DFT results

With r2SCAN with HSE06 band edges, we obtain for a Zr(La) center in LaCuOSe (P4/nmm) (remark: further charges may be stable) an emission width at 300 K (hole capture at charge 0) of 0.40 eV.
With r2SCAN with HSE06 band edges, we obtain for a V(O) center in YBS3O12 (C2/c) (Wyck. 8f, x/a = 0.15, y/b = 0.15, z/c = 0.32) (remark: further charges may be stable) an emission width at 300 K (electron capture at charge +1) of 1.04 eV.